{"compound": "intermetallic LiPd2Sn", "space_group": "Fm-3m, #225", "method": "r2SCAN + SOC", "remark": "not checked against measurements; the lattice has imaginary phonons at 295 K in one or more functionals", "Fermi surface area summed over both spins [Å⁻²]": 36.8, "mean Fermi velocity [×10⁵ m/s]": 9.73, "density of states at the Fermi level [states/(eV atom)]": 0.374}
{"compound": "intermetallic Zr2Al", "space_group": "I4/mcm, #140", "method": "TASK", "remark": "not checked against measurements", "Fermi surface area summed over both spins [Å⁻²]": 22.3, "mean Fermi velocity [×10⁵ m/s]": 4.16, "density of states at the Fermi level [states/(eV atom)]": 0.783}
{"compound": "CrB-type ScSi", "space_group": "Cmcm", "method": "r²SCAN", "remark": "not checked against measurements", "Fermi surface area summed over both spins [Å⁻²]": 20.4, "mean Fermi velocity [×10⁵ m/s]": 4.92, "density of states at the Fermi level [states/(eV atom)]": 0.488}
{"compound": "intermetallic Al5W", "space_group": "P6_322, #182", "method": "PBEsol", "remark": "not checked against measurements", "Fermi surface area summed over both spins [Å⁻²]": 12.4, "mean Fermi velocity [×10⁵ m/s]": 7.76, "density of states at the Fermi level [states/(eV atom)]": 0.161}
{"compound": "Ni2VAl", "space_group": "Fm-3m", "method": "RPBE", "remark": "not checked against measurements; the lattice has imaginary phonons at 295 K in one or more functionals", "Fermi surface area summed over both spins [Å⁻²]": 27.8, "mean Fermi velocity [×10⁵ m/s]": 2.52, "density of states at the Fermi level [states/(eV atom)]": 0.905}
{"compound": "iridium oxide (IrO2)", "space_group": "P4_2/mnm, #136", "method": "TASK", "remark": "not checked against measurements", "Fermi surface area summed over both spins [Å⁻²]": 25.5, "mean Fermi velocity [×10⁵ m/s]": 3.84, "density of states at the Fermi level [states/(eV atom)]": 0.455}
{"compound": "intermetallic PdAl2", "space_group": "Fm-3m, #225", "method": "r2SCAN + SOC", "remark": "not checked against measurements", "Fermi surface area summed over both spins [Å⁻²]": 38.7, "mean Fermi velocity [×10⁵ m/s]": 11.6, "density of states at the Fermi level [states/(eV atom)]": 0.368}
{"compound": "intermetallic NbAu2", "space_group": "P6/mmm, #191", "method": "PBEsol", "remark": "not checked against measurements; the lattice has imaginary phonons at 295 K in one or more functionals", "Fermi surface area summed over both spins [Å⁻²]": 18.6, "mean Fermi velocity [×10⁵ m/s]": 7.47, "density of states at the Fermi level [states/(eV atom)]": 0.290}